Computed values

At the r2SCAN+rVV10 level, KNa2Li2Bi4 (Cm) shows a magnetic moment per atom of 0.0 Bohr magnetons per atom. At the hybrid DFT (HSE06) level, Li2GePo3 (Cmc21) shows a magnetic moment per atom of 0.0 Bohr magnetons per atom. According to r2SCAN+D4, Zr2Te3 (R3m) (remark: the magnetic order is undecided) has a magnetic moment per atom of 0.3 Bohr magnetons per atom. According to hybrid DFT (HSE06), Na2Li2Cu2Se3 (No. 71) has a magnetic moment per atom of 0.0 Bohr magnetons per atom. According to r2SCAN+rVV10, Ta2Co (I4/mcm) has a magnetic moment per atom of 0.0 Bohr magnetons per atom. According to DFT (PBEsol), NaAlF4 (No. 5) has a magnetic moment per atom of 0.0 Bohr magnetons per atom. At the r2SCAN+rVV10 level, ordered CsI2.5Br0.5 (No. 11) shows a magnetic moment per atom of 0.0 Bohr magnetons per atom. At the DFT (PBEsol) level, ThSi2-type YSi2 (I41/amd) shows a magnetic moment per atom of 0.0 Bohr magnetons per atom. According to rev-vdW-DF2, NaSnP (No. 186) has a magnetic moment per atom of 0.0 Bohr magnetons per atom. According to rev-vdW-DF2, TlF-II has a magnetic moment per atom of 0.0 Bohr magnetons per atom. At the DFT (r2SCAN) level, ZrMnSi (No. 62) shows a magnetic moment per atom of 0.0 Bohr magnetons per atom. At the DFT (PBE) level, LuNb3H8 (No. 221) shows a magnetic moment per atom of 0.0 Bohr magnetons per atom. At the DFT (r2SCAN) level, CaBeSiO4 (I-4) shows a magnetic moment per atom of 0.0 Bohr magnetons per atom. At the DFT (r2SCAN) level, YZr2TaO8 (No. 42) shows a magnetic moment per atom of 0.0 Bohr magnetons per atom. According to r2SCAN+rVV10, PtGa2 (Cmce) has a magnetic moment per atom of 0.0 Bohr magnetons per atom. According to DFT (r2SCAN), AgBiSCl2 (No. 63) has a magnetic moment per atom of 0.0 Bohr magnetons per atom. According to DFT (r2SCAN), LiAuSn (No. 62) has a magnetic moment per atom of 0.0 Bohr magnetons per atom. At the DFT (r2SCAN) level, ReBe4Si (No. 216) shows a magnetic moment per atom of 0.0 Bohr magnetons per atom. According to r2SCAN+D4, (POBr3)(Br2)3 (No. 173) has a magnetic moment per atom of 0.0 Bohr magnetons per atom. At the DFT (r2SCAN) level, SrGe3 (No. 194) shows a magnetic moment per atom of 0.0 Bohr magnetons per atom. At the DFT (r2SCAN) level, Ca4Si9O19F6 (P2) shows a magnetic moment per atom of 0.0 Bohr magnetons per atom. According to DFT (r2SCAN), LiLaTi2O6 (No. 12) has a magnetic moment per atom of 0.0 Bohr magnetons per atom. According to r2SCAN+rVV10, Ti2O3(OH)2·2H2O (No. 12) has a magnetic moment per atom of 0.0 Bohr magnetons per atom. At the optB86b-vdW level, LiTaN2 (No. 166) shows a magnetic moment per atom of 0.0 Bohr magnetons per atom. According to DFT (r2SCAN), ordered Cs0.5Li0.5F (No. 15) has a magnetic moment per atom of 0.0 Bohr magnetons per atom. At the DFT (r2SCAN) level, BaAl2F8 (I4/mmm) shows a magnetic moment per atom of 0.0 Bohr magnetons per atom. At the DFT (r2SCAN) level, MgAu2O4 (No. 15) shows a magnetic moment per atom of 0.0 Bohr magnetons per atom. At the r2SCAN+rVV10 level, LiAgMgTe2 (No. 26) shows a magnetic moment per atom of 0.0 Bohr magnetons per atom. According to r2SCAN+rVV10, LuRuC (No. 131) (remark: the magnetic order is undecided) has a magnetic moment per atom of 0.0 Bohr magnetons per atom. According to rev-vdW-DF2, K2(NH3)H2 (Cm) has a magnetic moment per atom of 0.0 Bohr magnetons per atom. At the r2SCAN+rVV10 level, RbZn2Cl5 (No. 157) shows a magnetic moment per atom of 0.0 Bohr magnetons per atom. At the hybrid DFT (HSE06) level, InGeTe3 (No. 148) shows a magnetic moment per atom of 0.0 Bohr magnetons per atom.